DFT results

Ac₂TeSe in R3̄m by r²SCAN+rVV10 → surface energy of the most stable facet and termination 0.64 J m⁻², work function Φ for the most stable facet and termination 2.38 eV
NaCu2SbS4 in I-4, (114) surface by r²SCAN+rVV10 (remark: may be polar) → E_surf 0.48 J m⁻²
Ba₃SiO in Pnma, La_Ba by a hydrogen-like model (on r²SCAN+rVV10's band mass) (remark: a hydrogen-like estimate) → depth of the La donor level below the CBM 0.00 eV, deepest defect transition level, from the nearer of the VBM and CBM 0.00 eV
Hf₅Pt₂In₄ in Pnma by r2SCAN meta-GGA → bulk modulus B_0 127 GPa
IrCu₂Zn in Cmcm by r2SCAN meta-GGA → total magnetic moment per atom 0.00 Bohr magnetons per atom
Li₃Y₇Ge₂S₈ in P1̄ by r2SCAN meta-GGA → total magnetic moment per atom 0.00 Bohr magnetons per atom
Li7Zn4GaN6 in C222 by HSE06 hybrid DFT → theoretical SOC-corrected band gap 2.42 eV
anti-ThCr2Si2-type Gd₂BiO₂ by r2SCAN meta-GGA → atomic volume 20.8 Å³/atom
Ca₃MgTeSe₃ in P4/mmm, start: r²SCAN by G₀W₀@r²SCAN → min. E_g^dir (G0W0, r2SCAN start) 3.76 eV, ΔE_g (direct minus fundamental, G0W0 from r²SCAN) 0.54 eV
In₃Se₂S in Pnnm by r²SCAN+rVV10 → modulus of elasticity in shear 21 GPa, Young modulus 51 GPa
LuNi₃B₂ in P6/mmm by r2SCAN meta-GGA → crystal density 9.63 g/cm3, atomization energy per atom 5.61 eV atom⁻¹, DOS at the Fermi level 0.626 per eV per atom
RbCa₂AsI₂ in P3̄m1 by r²SCAN+rVV10 → modulus of elasticity in shear 17 GPa, Young modulus 42 GPa
KHf2N3 in I4/mmm by r2SCAN meta-GGA → ΔH_f -1.60 eV atom⁻¹
BaSr3Ti2Ge2O12 in Pn-3m by HSE06 hybrid DFT → ΔH_f -2.77 eV atom⁻¹
Pa₂GeO₆ in P1̄ by r²SCAN+rVV10 → crystal density 8.39 g/cm3, formation energy ΔE_cp relative to the most competing phases 97 meV per atom, atomization energy per atom 7.12 eV atom⁻¹
Bi₂RhIrSe₂ in P2₁ by r²SCAN+rVV10 → ΔH_f -0.41 eV atom⁻¹